{"compound": "a free-standing (101) film of 2 cation layers cut from rutile (P42/mnm) SnO2", "system": "bare", "method": "r2SCAN+rVV10", "remark": "not checked against measurements", "mean Bader charge of the cations in cation layer 1, counted inward from the surface and averaged over the two faces [e]": 2.47}
{"compound": "free-standing (010) slab of antipolar orthorhombic (Pbca) ZrO₂ with 6 cation layers", "system": "indexed on a 10.1 × 5.3 × 5.1 Å cell, with 2 HF taken up on each face per 51 Å² cell", "method": "r2SCAN+rVV10", "remark": "not checked against measurements", "mean Bader charge of the cations in cation layer 1, counted inward from the surface and averaged over the two faces [e]": 2.69, "mean Bader charge of the cations in cation layer 2, counted inward from the surface and averaged over the two faces [e]": 2.68, "mean Bader charge of the cations in cation layer 3, counted inward from the surface and averaged over the two faces [e]": 2.68}
{"compound": "a free-standing (010) film of 10 cation layers cut from β (C2/m) Ga2O3", "system": "indexed on a 12.2 × 3.0 × 5.8 Å cell, with 3 × (O added as a peroxide) on each face per 69 Å² cell", "method": "r2SCAN+rVV10", "remark": "not checked against measurements", "mean Bader charge of the cations in cation layer 1, counted inward from the surface and averaged over the two faces [e]": 1.89, "mean Bader charge of the cations in cation layer 2, counted inward from the surface and averaged over the two faces [e]": 1.94, "mean Bader charge of the cations in cation layer 3, counted inward from the surface and averaged over the two faces [e]": 1.96, "mean Bader charge of the cations in cation layer 4, counted inward from the surface and averaged over the two faces [e]": 1.96, "mean Bader charge of the cations in cation layer 5, counted inward from the surface and averaged over the two faces [e]": 1.96}